Task: estimate the ωB97M-V/SMD//B3LYP-D4 result for the cleavage of the Si–Si bond in the Si cluster model SiH(SiH$_3$)F-SiH$_3$ by aqueous NH$_2$O⁻ (3 further explicit waters, etchant at 1 mol/L, associative path) (remark: this method missed its lab check).
Answer: overall free-energy barrier ΔG‡ (25 °C, largest climb from the reactants or any earlier minimum) 53.0 kJ/mol and base-10 logarithm of the per-bond Eyring rate in s⁻¹ at 25 °C and an etchant concentration of 1 mol L⁻¹ 3.5

Q: What does PBE0-D3(BJ)/SMD//B3LYP-D4 give for the aqueous cleavage of the Si-H bond of SiH-H on an edge of a ten-atom cage cut from silicon and capped with H, as on a (100) face (a cluster model of silicon) by OH⁻ with N(CH3)4⁺ (3 further explicit waters, etchant at 1 mol/L, its parts already together, associative path) (remark: this method missed its lab check; B3LYP-D4 and ωB97M-V disagree, so the saddle may be misplaced)?
A: The overall free-energy barrier ΔG‡ (25 °C, largest climb from the reactants or any earlier minimum) is 53.7 kJ/mol and the log10(k$_{Eyring}$/s⁻¹) per bond at 25 °C with 1 mol/L pre-associated etchant is 3.4.